With r²SCAN, we obtain for scandium-doped HfO₂ in the polar Pca2_1 phase, Sc on 6.25% of cation sites with compensating V_O on 1.56% of O sites ((111) film at 0% biaxial strain, one quasi-random Hf30Sc2O63 cell) (remark: not checked against measurements) a mean static permittivity (at fixed strain) of 21.4, a static permittivity normal to the film (at fixed strain) of 21.2, a mean optical permittivity of 4.67, a static permittivity along the long axis a (at fixed strain) of 19.0, a static permittivity along b (at fixed strain) of 22.9 and a static permittivity along the polar axis c (at fixed strain) of 22.4.

With B2GP-PLYP-D3(BJ)//ωB97X-D3(BJ), we obtain for the gas-phase dissociative ionization e⁻ + Ni(C2H4)(CO)2 → Ni(C2H4)(CO) + CO⁺ + 2 e⁻ (remark: not checked against measurements) a thermochemical threshold energy at 0 K of 15.86 eV.

Calculations on zinc-blende SiC (3C, F-43m) with 3.12% Ga substitution on the C sublattice (1.5×10²¹ dopants/cm³) (periodic array of neutral dopants, at the undoped r2SCAN lattice, no spin-orbit coupling) with HSE06 on r²SCAN geometries (remark: not checked against measurements; one dopant per cell can't show mixed charge states) yield a number of free carriers per dopant in the host's bands of 0.00.

With scalar-relativistic PBE0, we obtain for an isolated Na⁰–P⁰ atom pair (lowest electronic state found, relative to the separate atoms) (remark: not checked against measurements) an interaction energy (1.4 Å apart) of 10.20 eV, an interaction energy (1.5 Å apart) of 7.538 eV, an interaction energy (1.6 Å apart) of 5.477 eV, an interaction energy (1.8 Å apart) of 2.272 eV, an interaction energy (2 Å apart) of 0.463 eV and an interaction energy (2.2 Å apart) of -0.676 eV.

Calculations on the gas-phase dissociation InMe2(dmp) → InMe2 + dmp (dmp: 3-dimethylaminopropyl) with ωB97M-V//ωB97X-D3(BJ) (remark: not checked against measurements) yield a bond dissociation energy at 0 K of 3.29 eV.

With RPBE ΔSCF on r²SCAN+rVV10 geometries, we obtain for a C atom (in C5CrO5; bonded to O and Cr; one of 3 alike) of reacted Cr(CO)6 (split into C5CrO5 (on Ru) and CO (on Ru)) on Ru(0001) surface with a 1/4 ML p(2×2) oxygen adlayer in hcp hollow sites (coverage 0.99 per nm²) (remark: not checked against measurements; other products may be lower) a core-level C 1s binding-energy shift (relative to C bonded to O and Cr in gaseous Cr(CO)6, after adding the adsorbate-free surface's work function) of -2.58 eV.

Calculations on gaseous ZrH⁻ (triplet, anion of: zirconium monohydride) with PBE0-D3(BJ)//ωB97X-D3(BJ) (remark: the singlet is spin-contaminated, so the true gap is probably about twice this) yield an electronic energy of the singlet relative to the triplet of 0.30 eV.

With r²SCAN+rVV10, we obtain for an unsupported 5-cation-layer (111) slab cleaved from ferroelectric o-ZrO₂ (Pca21) (polar axis c, 1×2 cell, with 1 × (F⁻ added on the positive face and O replaced by F on the negative face) per 92 Å² cell) (remark: not checked against measurements) a mean bond length in cation layer 1 (counted from the polarization's positive face) of 2.119 Å, a mean bond length in cation layer 2 (counted from the polarization's positive face) of 2.143 Å, a mean bond length in cation layer 3 (counted from the polarization's positive face) of 2.145 Å, a mean bond length in cation layer 4 (counted from the polarization's positive face) of 2.145 Å and a mean bond length in cation layer 5 (counted from the polarization's positive face) of 2.122 Å.

With HSE06-D3(BJ)//r²SCAN+rVV10, we obtain for the etch step (*Si)(*SiH)SiF2 + H2O2(g) → (*Si)SiF2(OH) + *SiH(OH) (H2O2 breaking the Si-Si chain bond; once the site has reacted with 1 HF) on Si(110), with one H on each top Si atom (1.25 nm² cell) (remark: not checked against measurements) a reaction energy (from the separated reactants to the product) of -4.69 eV and a reaction energy (from the separated reactants to the product, at the best site found) of -4.76 eV.

With PBE0-D3(BJ)//ωB97X-D3(BJ), we obtain for an intermediate complex in the ligand exchange TaBr₅ + AlCl₃ → TaBr₄Cl + AlBrCl₂ in the gas phase (singlet, with both the old and the new bonds) (remark: not checked against measurements) an enthalpy at 298 K relative to the separated reactants of -99.6 kJ/mol.

Calculations on a freestanding HfO₂ membrane with (100) faces and 8 cation layers, derived from the tetragonal P42/nmc polymorph (indexed on a 3.6 × 3.6 × 5.2 Å cell, with 2 × (O replaced by 2 F) on each face per 37 Å² cell) with r²SCAN+rVV10 (remark: not checked against measurements; it may have no barrier to the lower form; only metastable) yield a surface energy (mean of both faces, relative to the crystal and free HF and H2O at 0 K) of -0.3 J/m², an energy relative to the bulk monoclinic (P21/c) phase and free HF and H2O at 0 K of 52.9 meV per cation, an energy above the lowest structure found for this film of 54 meV per cation and a magnitude of the difference between its faces' vacuum levels of 0.00 eV.

With r²SCAN+rVV10, we obtain for Hf(NMe2)4 adsorbed on bare rutile TiO2(110) (coverage 0.87 per nm², intact) (remark: not checked against measurements; partly dissociated, with a bond stretched by over 18%; the gap nearly closes, so it's sensitive to the cell and method; depends on the slab's thickness; at best metastable, as a reacted form is lower in r2SCAN+rVV10) an adsorption energy (negative if bound) of -2.68 eV.

With scalar-relativistic r²SCAN, we obtain for an isolated Y⁰–Sb⁰ atom pair (lowest electronic state found, spin-unrestricted) an expectation value of S² (0.3 Å apart) of 2.01, an expectation value of S² (0.35 Å apart) of 6.01, an expectation value of S² (0.4 Å apart) of 6.01, an expectation value of S² (0.45 Å apart) of 1.08, an expectation value of S² (0.5 Å apart) of 12.02 and an expectation value of S² (0.6 Å apart) of 2.01.

With r²SCAN+rVV10, we obtain for trichloro(cyclopentadienyl)hafnium adsorbed on clean Pt(111) surface (1.07 nm² cell) (remark: its electronic state is in doubt) a change in the cell's dipole moment on adsorption (positive if its positive end points outward) of 0.61 e Å, a change in work function on adsorption of -1.02 eV, a zero-point correction to the adsorption energy of 0.02 eV and a harmonic entropy of adsorption (250 °C, 1 bar) of -205 J/(mol K).

With r²SCAN+rVV10, we obtain for the reaction SiMe3(NEt2) → SiMe3* + NEt2* (SiMe3(NEt2) = (diethylamino)trimethylsilane) on clean TiN(100) (1.16 nm² cell) (remark: this method missed its lab check on barriers) an activation barrier (from the adsorbed state) of 1.40 eV and a transition-state energy (relative to the separated reactants) of 0.38 eV.

Calculations on cubic rocksalt (B1) ZnO doped with scandium on 4.17% of the cation sites, charge-balanced by vacancies on 2.08% of the cation sites (stress-free, one quasi-random Zn45Sc2O48 cell) with r²SCAN yield a lattice constant a of 4.273 Å.

Calculations on the reaction MoCl5* + Al* → MoCl4* + AlCl* on Mo(321) with harmonic transition-state theory on rev-vdW-DF2 (remark: this method missed its lab check on barriers; the barrier may be far too high, as the path may not begin at the reactant's lowest pose) yield a log10 of the forward rate constant in s⁻¹ (200 °C, per site at unit coverages) of 3.8, a log10 of the forward rate constant in s⁻¹ (300 °C, per site at unit coverages) of 5.4, a log10 of the forward rate constant in s⁻¹ (400 °C, per site at unit coverages) of 6.4 and a log10 of the backward rate constant in s⁻¹ (300 °C, per site at unit coverages) of -1.4.

With r²SCAN with HSE06 band edges, we obtain for a Ti_{Y} center in cubic Y₂O₃ (space group Ia3̄) (on the 8a site with 6 O neighbours at a mean 2.28 Å, with the pure elements as reservoirs) (remark: not checked against measurements) a formation energy with Fermi level in mid gap of 1.29 eV and a most stable charge with Fermi level in mid gap of 1 e.

With r²SCAN ΔSCF on r²SCAN+rVV10 geometries, we obtain for an S atom (in SH; bonded to H, and to Mg of the surface; accepting an H bond from O) of reacted H2S (split into SH (on Mg) and H (on O)) on clean MgO(100) (coverage 0.71 per nm²) (remark: its lab check passed, but had no case like this; other products may be lower) a core-level S 2p3/2 binding energy (from the vacuum level of the adsorbate-free surface, calibrated to one measured line) of 165.60 eV.

Calculations on the etch step CF4(g) → CF3 (on 1 O and 1 Sr) + F (on 4 Sr and 1 Ti) (CF4 breaking its C-F bond) on bare (001) face of tetragonal-phase SrTiO₃, terminated by a SrO plane (1.21 nm² cell) with ωB97M-V//r²SCAN+rVV10 (remark: not checked against measurements) yield an activation barrier (from the adsorbed state) of 1.70 eV, a transition-state energy (relative to the separated reactants) of 1.42 eV, a reverse barrier of 4.77 eV and an overall barrier (largest rise from any state to a later one) of 1.70 eV.

With LDA, we obtain for wurtzite-type Zn₀.₆₇Mg₀.₃₃O containing Sn at 4.17% of cation sites and charge-balancing cation vacancies at 4.17% of cation sites (stress-free, one quasi-random Zn28Mg16Sn2O48 cell) (remark: not checked against measurements) a static permittivity perpendicular to c (at fixed strain) of 7.61 and a static permittivity along c (at fixed strain) of 11.49.

With optB88-vdW//PBE0-D3(BJ), we obtain for the gas-phase reaction cyclo[CH(CH3)CH2CH2CH2CH2] → cyclo[CH2CH2CH2CH2CH] + CH3 a reaction enthalpy at 298 K of 341.9 kJ/mol.

With rev-vdW-DF2//r²SCAN+rVV10, we obtain for the reaction Ta(NMe2)5 → Ta(NMe2)4* + NMe2* (Ta(NMe2)5 = pentakis(dimethylamido)tantalum) at a full inhibitor layer of butanethiol (bound by BuSH → C4H9S* + ½ H2; 6.1 per nm²) on bare Cu(111) (1.48 nm² cell) (remark: not checked against measurements; a product has no bond to the surface, and might desorb; a surface atom is drawn up, over an unknown barrier) a reaction energy (from the separated reactants to the adsorbed products) of 2.23 eV.

Calculations on an unsupported 5-cation-layer (111) slab cleaved from ferroelectric o-Hf₀.₅Zr₀.₅O₂ (Pca21) (polar axis c, Hf and Zr in alternate planes, with 1 H2O taken up on each face and 1 × (H⁺ taken off on the positive face and H⁺ added on the negative face) per 45 Å² cell) with r²SCAN+rVV10 (remark: not checked against measurements) yield a mean bond length in cation layer 1 (counted from the polarization's positive face) of 2.140 Å, a mean bond length in cation layer 2 (counted from the polarization's positive face) of 2.139 Å, a mean bond length in cation layer 3 (counted from the polarization's positive face) of 2.139 Å, a mean bond length in cation layer 4 (counted from the polarization's positive face) of 2.138 Å and a mean bond length in cation layer 5 (counted from the polarization's positive face) of 2.129 Å.

Calculations on a Si dangling bond (backed by three Si, a model of the Pb1 centre) near the interface of SiO2 on Si(001) under 1.5% biaxial compression (1.0 Å into the Si from interface 1) with r²SCAN (remark: one site in one model; one charge is only metastable; the same calculation in HSE06 failed its lab check) yield a transition level above valence band of Si (+1/0) of -0.21 eV and a transition level above valence band of Si (0/-1) of 0.70 eV.

Calculations on the reaction CHF2* → CF2* + H* on Ir(211) with RPBE//rev-vdW-DF2 (remark: not checked against measurements) yield a reaction energy (each species adsorbed separately) of -0.71 eV.

With RPBE on rescaled rev-vdW-DF2 geometries, we obtain for N out-diffusion at the Ni/Si-terminated NiSi(111) surface (axes b < a < c, 1.3 N atoms/nm², from its most stable site 2.15 to 4.3 Å deep to that up to 2.15 Å deep) (remark: not checked against measurements; a whole plane shifted sideways, so it may depend on the slab's size) an overall barrier (without zero-point energy) of 0.83 eV.

Calculations on the gas-phase dissociation BOF2 → BOF + F with PBE0-D3(BJ)//ωB97X-D3(BJ) (remark: not checked against measurements) yield a bond dissociation energy at 0 K of 3.22 eV.

Calculations on TaBr₅(g) + 9/2 SiH₃CH₃(g) → TaSi₂(s) + 5/2 SiBr₂(g) + 27/4 H₂(g) + 9/2 CH₃(g) with ωB97M(2) with measured sublimation enthalpies and rev-vdW-DF2's formation energy of the solid (remark: the same calculation in ωB97M-V missed its lab check) yield a reaction enthalpy at 298 K of 11.55 eV.

Calculations on a 3-atom Ti cluster on bare InP(110) (lowest form found, including any reaction with the surface) with GGA-PBEsol (remark: the same calculation in r2SCAN+rVV10 missed its lab check; may include a change of the surface itself; an atom lies within the surface; it reacts with the surface, and a lower structure may well be missing) yield a binding energy per atom against isolated adatoms (positive if bound) of 0.96 eV, an energy per atom relative to the bulk metal of -0.09 eV and a binding energy per atom against free atoms (positive if bound) of 5.91 eV.

With r²SCAN+rVV10, we obtain for the MoF₆ adsorption complex on clean W(110) (coverage 0.88 per nm², intact) (remark: partly dissociated, with a bond stretched by over 18%; at best metastable, as a reacted form is lower in r2SCAN+rVV10) a net Bader charge on the adsorbate of -1.71 e, a work function change on adsorption of 0.96 eV and a magnitude of the adsorbate's Hirshfeld spin moment of 1.22 μB.

Calculations on benzotriazole adsorbed on α-quartz SiO2(0001) with 9.7 geminal silanols per nm² (coverage 0.70 per nm², intact) with r²SCAN+rVV10 yield a deformation energy of the surface of 0.53 eV, a deformation energy of the adsorbate of 0.03 eV, an interaction energy of the deformed adsorbate and surface of -1.39 eV and a nonlocal dispersion term of the adsorption energy of -0.34 eV.